Q: What does r²SCAN+D3(BJ) give for TiMo3S7Se (space group Pm)?
A: The average DOS within approximately ±0.4 eV of the Fermi level is 0.297 states/eV per atom.